First-principles data

Q: What does r2SCAN+rVV10 give for an O vacancy near the interface of amorphous SiO$_2$ on monolayer MoS$_2$ (8.0 Å into the amorphous SiO2 from interface 1, total charge 0, reaction: Si-Si + a free H atom → Si• + H-Si, or a bridge of H) (remark: one path at one site in one model; may include a change elsewhere in the stack; not checked against measurements)?
A: The energy of the transition state relative to the neutral site alone and a free H atom is -0.07 eV and the energy of the final state relative to the neutral site alone and a free H atom is -1.69 eV.

Q: What does r2SCAN+rVV10 give for an O vacancy near the interface of SiO2 on the polar faces of 4H-SiC (model 4) (3.3 Å into the amorphous SiO2 from interface 1, the Si face, (0001), of 4H-SiC against SiO2, total charge 0, reaction: Si-Si + a free H atom → Si• + H-Si, or a bridge of H) (remark: one path at one site in one model; may include a change elsewhere in the stack; a doubtful saddle; no saddle lies above both ends; not checked against measurements)?
A: The energy of the transition state relative to the neutral site alone and a free H atom is -0.16 eV.

Task: estimate the r2SCAN+rVV10 result for a regular Si-O bond near the interface of HfO2/nitrided SiO2 on Si(001) (1.4 Å into the amorphous SiO2 from interface 2, the first interface of SiO2 with HfO2, total charge 0, reaction: among the atoms of Si-O + a free H atom, a step that breaks Hf-O and Hf-O and forms Hf-O, Hf-O, Hf-O and O-H) (remark: one path at one site in one model; a more direct path may be much lower; the path may cross electronic states; may include a change elsewhere in the stack; not checked against measurements).
Answer: energy of the transition state relative to the neutral site alone and a free H atom 0.87 eV